First-principles data

The recoil ejection of HfCl from the surface of aminated monoclinic HfO2(001), with 3.8 bridging NH2 and 3.8 bridging OH per nm², then modified (added HCl: 1.9 per nm²) (kick along the outward normal to the group HfCl as a whole with ligands that it shared with its neighbours, which has 6 Hf-O and 1 Cl-Hf bonds to the surface and whose Hf lies 3.18 Å below the highest atom, 1.06 nm² cell at 0 K, one trajectory after a recoil of 25.11 eV, the departing fragment being the kicked atoms with any ligands that hung on them, less any that have broken away) was studied in r2SCAN molecular dynamics (remark: may be off, as the trajectory didn't conserve energy well), where its kinetic energy of the departing fragment along the normal (at 369.41 fs) equals 1.05 eV, its kinetic energy of the departing fragment along the normal (at 423.79 fs) equals 1.24 eV and its kinetic energy of the departing fragment along the normal (at 479.97 fs) equals 0.80 eV.